Computed values

Q: What does r2SCAN+rVV10 give for a neutral Te-on-Se antisite (Te_Se) (next to 3 Mo) in a sheet of WMo2Se3Te3 (pure-element reservoirs, 27-atom supercell) (remark: doubtful: it includes the strain energy of another functional's geometry)?
A: The defect formation enthalpy ΔHf is 0.72 eV.

Q: What does optB86b-vdW give for a neutral C-on-B antisite (C_B) in YRhBC [#129] (pure-element reservoirs, 32-atom supercell) (remark: doubtful: it includes the strain energy of another functional's geometry)?
A: The defect formation enthalpy ΔHf is 0.77 eV.

Task: estimate the HSE06 hybrid DFT result for a neutral native Pt interstitial (Pt_i) in Y2PtN2 [#139] (pure-element reservoirs, 25-atom supercell) (remark: doubtful: it includes the strain energy of another functional's geometry).
Answer: defect formation enthalpy ΔHf 4.51 eV

Q: What does r2SCAN+rVV10 give for a neutral N vacancy (V_N) (site 5 of 8) in InGaAl2N4 [#156] (pure-element reservoirs, 48-atom supercell)?
A: The defect formation enthalpy ΔHf is 5.74 eV.

Q: What does r2SCAN+SOC give for a neutral Ga-on-Hf antisite (site 2 of 2) in Hf4CuGaC2 [P-6m2] (32-atom cell, from the pure elements)?
A: The defect formation enthalpy ΔHf is 2.14 eV.

Task: estimate the vdW-DF-cx result for a neutral B vacancy (site 1 of 5) in Al3B5N5P3 [Cm] (32-atom cell, from the pure elements) (remark: doubtful: it includes the strain energy of another functional's geometry).
Answer: defect formation enthalpy ΔHf 3.88 eV

Q: What does MACE-MPA-0 (machine-learned potential) give for a neutral C vacancy (V_C) (site 4 of 5) in TiSi4C5 [#8] (pure-element reservoirs, 30-atom supercell)?
A: The defect formation enthalpy ΔHf is 1.25 eV.

Q: What does DFT (PBEsol) give for a neutral Ta vacancy (V_Ta) in Ta3Ru [#223] (supercell of 32 atoms, under tantalum-rich conditions)?
A: The defect formation enthalpy ΔHf is 3.69 eV.

Q: What does HSE06 hybrid DFT give for a neutral O vacancy in Mg2FeO4 [I41/amd] (28-atom cell, from the pure elements) (remark: doubtful: it includes the strain energy of another functional's geometry)?
A: The defect formation enthalpy ΔHf is -0.69 eV.

Task: estimate the r2SCAN+rVV10 result for a neutral Cr vacancy (V_Cr) in CrRu3 [#44] (supercell of 36 atoms, under chromium-rich conditions).
Answer: defect formation enthalpy ΔHf 2.17 eV

Task: estimate the r2SCAN meta-GGA result for a neutral Ga-on-Mn antisite in MnPd3Ga2 [P4/mmm] (24-atom cell, from the pure elements).
Answer: defect formation enthalpy ΔHf -0.17 eV

Task: estimate the DFT-LDA result for a neutral Te vacancy (V_Te) in a sheet of ZrSeTe (pure-element reservoirs, 48-atom supercell) (remark: doubtful: it includes the strain energy of another functional's geometry).
Answer: defect formation enthalpy ΔHf 2.00 eV

Task: estimate the DFT (PBEsol) result for a neutral H vacancy (V_H) in KCuH2 [#122] (pure-element reservoirs, 32-atom supercell).
Answer: defect formation enthalpy ΔHf 1.47 eV

Task: estimate the mBEEF result for a neutral As vacancy (V_As) (site 1 of 4) in Zr3TiAs4 [#156] (pure-element reservoirs, 32-atom supercell) (remark: doubtful: it includes the strain energy of another functional's geometry).
Answer: defect formation enthalpy ΔHf 3.52 eV

Q: What does DFT (PBEsol) give for a neutral C interstitial (C_i) in SrW4O12 [#229] (pure-element reservoirs, 34-atom supercell) (remark: doubtful: the cell's symmetry or starting geometry may have kept it from a lower structure)?
A: The defect formation enthalpy ΔHf is 9.02 eV.

Q: What does r2SCAN-L give for a neutral Ga vacancy (V_Ga) in SrCuGaSi2 [#119] (pure-element reservoirs, 25-atom supercell) (remark: doubtful: it includes the strain energy of another functional's geometry)?
A: The defect formation enthalpy ΔHf is 0.39 eV.

Task: estimate the DFT-LDA result for a neutral Ge vacancy (site 4 of 6) in SnGe3 [R3m] (32-atom cell, Ge-rich) (remark: doubtful: it includes the strain energy of another functional's geometry).
Answer: defect formation enthalpy ΔHf 2.42 eV

Q: What does r2SCAN meta-GGA give for a neutral Te vacancy (site 2 of 4) in TiMo3Te8 [Cm] (24-atom cell, from the pure elements) (remark: doubtful: it includes the strain energy of another functional's geometry)?
A: The defect formation enthalpy ΔHf is 2.95 eV.

Q: What does DFT (PBEsol) give for a neutral B vacancy (V_B) in Hf4BN3 [#221] (pure-element reservoirs, 32-atom supercell)?
A: The defect formation enthalpy ΔHf is 0.92 eV.

Q: What does HSE06 hybrid DFT give for a neutral Al vacancy (site 1 of 3) in Sr2AuAg3Al4 [P-4m2] (30-atom cell, from the pure elements) (remark: doubtful: it includes the strain energy of another functional's geometry)?
A: The defect formation enthalpy ΔHf is 1.08 eV.

Q: What does MACE-MPA-0 (machine-learned potential) give for a neutral Ti-on-vanadium antisite (Ti_V) in Ti5VAlC3 [#160] (pure-element reservoirs, 40-atom supercell)?
A: The defect formation enthalpy ΔHf is -1.06 eV.

Q: What does MS1 give for a neutral Sn vacancy (V_Sn) (site 1 of 6) in Sn3Si2 [#8] (supercell of 30 atoms, under silicon-rich conditions) (remark: doubtful: it includes the strain energy of another functional's geometry)?
A: The defect formation enthalpy ΔHf is 1.59 eV.

Q: What does HSE06 hybrid DFT give for a neutral Si vacancy (V_Si) (site 3 of 8) in Zr2Ti5NiSi8 [#6] (pure-element reservoirs, 32-atom supercell) (remark: doubtful: it includes the strain energy of another functional's geometry)?
A: The defect formation enthalpy ΔHf is 1.78 eV.

Q: What does r2SCAN+D3(BJ) give for a neutral Pt vacancy in PtInF6 [P-1] (32-atom cell, from the pure elements)?
A: The defect formation enthalpy ΔHf is -0.43 eV.